Calculated properties

* rhombohedral Co2AgCu (R3m): vdW-DF-cx DOS within ~0.2 eV of E_F 0.623 states/eV per atom, average electron speed at the Fermi level 4.539 10⁵ m/s, spin polarization near the Fermi level -50.06 %, maximum atom-resolved spin moment 1.667 Bohr magnetons
* tetragonal SmRu2Si2 (I4/mmm): DFT-LDA DOS within ~0.2 eV of E_F 3.126 states/eV per atom, spin polarization near the Fermi level 81.90 %, maximum atom-resolved spin moment 5.471 Bohr magnetons
* orthorhombic uranium diarsenide (Pnma), (010) surface, 7.6 Å thick: DFT-LDA DOS within ~0.2 eV of E_F 2.370 states/eV per atom, spin polarization near the Fermi level 93.95 %, maximum atom-resolved spin moment 1.849 Bohr magnetons
* tetragonal MgLaGa2Al (I-4m2), (100) surface, 6.5 Å thick: HSE DOS within ~0.2 eV of E_F 0.601 states/eV per atom